ordered LaNiGe₀.₅Si₀.₅ (No. 99), neutral nickel antisite on the germanium site, 24-atom simulation cell
functional: rev-vdW-DF2
density of states N(E) averaged over approximately EF ± 0.4 eV: 0.843 states/eV per atom

Y₄Rh₃Bi₈ (No. 115), neutral yttrium antisite on the bismuth site (site 2 of 4), 30-atom simulation cell
functional: HSE06 hybrid DFT
remark: doubtful
density of states N(E) averaged over approximately EF ± 0.4 eV: 0.546 states/eV per atom

Sr₂IrGaO₆ (No. 12), neutral native oxygen interstitial, 30-atom simulation cell
functional: r2SCAN meta-GGA
remark: doubtful: two programs disagree under PBEsol
density of states N(E) averaged over approximately EF ± 0.4 eV: 0.256 states/eV per atom
net spin magnetization integrated over the cell: 6 μ_B
largest atomic spin magnetic moment: 0.957 μ_B

Ba2MgAg2 (P4/mbm), Li substituting for Mg, 1 in 6
functional: mBEEF
density of states N(E) averaged over approximately EF ± 0.4 eV: 0.689 states/eV per atom